Simulation summary

Compound; Space group; Method; Result
ordered Ba1.5Sr0.5AmIrO6; P-4; DFT-r2SCAN; "average Ba Bader charge 1.57 e; average Sr Bader charge 1.64 e; average Am Bader charge 2.17 e; average Ir Bader charge 1.86 e; average O Bader charge -1.20 e"
strontium sulfate; P6_422; DFT-r2SCAN; "average Sr Bader charge 1.72 e; average S Bader charge 4.09 e; average O Bader charge -1.45 e"
VAs2; C2/m; DFT-r2SCAN; "average V Bader charge 1.13 e; average As Bader charge -0.57 e"
BaCuCmTe3; Cmcm; r2SCAN+rVV10; "average Ba Bader charge 1.41 e; average Cu Bader charge 0.16 e; average QTAIM charge on Cm 1.62 e; average Te Bader charge -1.07 e"